First-principles data

| Formula | Space group | System | Functional | Surface formation energy [J/m2] |
|---|---|---|---|---|
| ZrPt6Zn5 | Cmmm, no. 65 | (010) surface plane, thickness t = 18.0 Å | PET-OMAD-S (machine-learned potential) | 1.61 |
| Ga4AlPSb4 | Imm2, no. 44 | (100) surface plane, thickness t = 8.5 Å | PET-OMAD-S (machine-learned potential) | 0.56 |